formula; system; theory; remark; result
reaction Ir(MeCp)(cod)* + O* → Ir(cyclo[CH2CH2CHCHCH2CHCHCH])(MeCp)* + OH* on Ir(100); cod: 1,5-cyclooctadiene; r2SCAN+rVV10//rev-vdW-DF2; "this method puts whole depositions too far uphill; an adsorbate's ring lies on the surface, and has nearly left its metal; close to its periodic image, so may depend on the cell's size"; reaction energy (each species adsorbed separately) -3.95 eV
α-cristobalite SiO2(101) slab with a surface concentration of 4.9 F atoms per nm²; ligand transfer F* + Htfac → tfac* + HF (tfac = trifluoroacetylacetonate), which hands tfac to a top Si atom (originally bonded to 3 O and 1 F), cell area 1.63 nm²; rev-vdW-DF2//r2SCAN+rVV10; "not checked against measurements; the product has a lower form"; "reaction energy (from the separated reactants to the separated products) 1.03 eV; desorption energy of the gaseous product 0.19 eV"
amorphous HfSiO4; reaction Si-O + HBr → Si-Br + H-O of one molecule with one Si-O bond, lowest found in a search over such bonds; PBE0-D3(BJ) on r2SCAN+rVV10 geometries; "the same calculation in r2SCAN+rVV10 missed its lab check on reaction energies; a learned potential made the glass; the search is unsure in glasses with a metal; the attacked bond doesn't fully break"; reaction energy (from the free gas and the empty glass, negative if favourable) -0.59 eV
reaction Al(CH3CH(CH2)CH3)2(Me-amd)* → Al(CH3CH(CH2)CH3)2* + Me-amd* on Al-terminated NiAl(100); Me-amd: N,N'-dimethylacetamidinate; rev-vdW-DF2; this method puts whole depositions too far uphill; reaction energy (each species adsorbed separately) -0.22 eV
F/Ge(110) at a coverage of one F on every top-layer Ge atom; "etch step (*Ge)GeF3 + *Ge-F → *Ge + *Ge + GeF4(g) (GeF4 leaving, with a neighbour's F; once the site has reacted with 2 F2), in-plane cell area of 1.36 nm²"; HSE06-D3(BJ)//r2SCAN+rVV10 with a ωB97M-V cluster correction; "r2SCAN+rVV10 missed its lab check on desorption; may include the relief of strain in an etched pit; other bonds change too"; reaction energy (to the separated products) 0.68 eV
reaction HCl* → Cl* + H* on Ni-terminated δ-Ni2Si(100) (axes b < a < c) precovered with 2.9 PF3 per nm²; A = 1.05 nm²; r2SCAN+rVV10//rev-vdW-DF2; not checked against measurements; reaction energy (each species adsorbed separately) -1.04 eV
surface reaction H2(ad) → 2 H(ad) on Mo(321) with coadsorbed C6H6 (1.8 nm⁻²); A = 1.67 nm²; optB88-vdW//rev-vdW-DF2; "not checked against measurements; it may split as it lands"; reaction energy (each species adsorbed separately) -1.22 eV
surface reaction Ru(CH3CH(CH2)CH3)Cl3(ads) + H(ads) → RuCl3(ads) + CH3CH(CH3)CH3(ads) on Al/Ru-terminated RuAl(110); -; RPBE//rev-vdW-DF2; this method puts whole depositions too far uphill; reaction energy (each species adsorbed separately) 0.19 eV
NH3* → NH2* + H* on Ru(0001) precovered with 1.3 cod nm⁻²; 1.59 nm² cell, cod: 1,5-cyclooctadiene; rev-vdW-DF2; not checked against measurements; reaction energy (each species adsorbed separately) -0.25 eV
the reaction Si2H6* → SiH3SiH2* + H* on Si-terminated IrSi(011) (axes b < a < c) precovered with 2.5 CH2CHCH2 per nm²; 1.57 nm² cell; r2SCAN+rVV10//rev-vdW-DF2; "not checked against measurements; it may split as it lands"; reaction energy (each species adsorbed separately) -2.32 eV
reaction Hf(N(CH3)2)3(NH2)(Cp)* → Hf(N(CH3)2)3(Cp)* + NH2* on Hf/N-terminated HfN(100); -; rev-vdW-DF2; this method puts whole depositions too far uphill; reaction energy (each species adsorbed separately) 0.65 eV
AlClI3* → AlI3* + Cl* step on the (001) face of Al/Cu-terminated η2-CuAl, indexed with b < c < a; -; optB88-vdW//rev-vdW-DF2; this method puts whole depositions too far uphill; reaction energy (each species adsorbed separately) -0.08 eV
MgF2 surface with (110) orientation; ligand transfer F* + SiCl(CH3)3 → Cl* + SiF(CH3)3, which hands Cl to a top Mg atom (originally bonded to 5 F), cell area 1.58 nm²; r2SCAN+rVV10; "not checked against measurements; the ligand ends on another atom"; "reaction energy (from the separated reactants to the separated products) -0.05 eV; desorption energy of the gaseous product 0.65 eV"
reaction Zr(MeCp)* → Zr(cyclo[C(CH3)CHCCHCH])* + H* on Al-terminated D023-ZrAl3(110); -; r2SCAN+rVV10//rev-vdW-DF2; this method puts whole depositions too far uphill; reaction energy (each species adsorbed separately) 0.61 eV
amorphous LaAlO3; reaction La-O + HBr → La-Br + H-O of one molecule with one La-O bond, at one 2.79 Å bond picked for a low transition state, with the attacked La bonded to 6 O, and the leaving O to 4 La at angles of 87°, 127° and 130° to the bond; rev-vdW-DF2 on r2SCAN+rVV10 geometries; "the same calculation in r2SCAN+rVV10 missed its lab check on reaction energies; a learned potential made the glass; other bonds change too; the search is unsure in glasses with a metal; the molecule falls apart with no barrier; the attacked bond doesn't fully break"; reaction energy (from the free gas and the empty glass, negative if favourable) -0.81 eV
H/Si0.5Ge0.5(100)-(2×1) at a coverage of one H on each dimer atom; etch step F2(g) → F (on a further Ge and a further Si) + F (on the site's own Si), with the surface's Ge-Si parted (the first reaction of F2 near the Si-Ge dimer bond of (*GeH)(*Si)2SiH), at a site with one Si that starts bonded to H at 1.49, Si at 2.35, Si at 2.36 and Ge at 2.46 Å, 1.22 nm² cell; rev-vdW-DF2//r2SCAN+rVV10; "not checked against measurements; one random arrangement of the alloy"; reaction energy (from the separated reactants to the product) -5.74 eV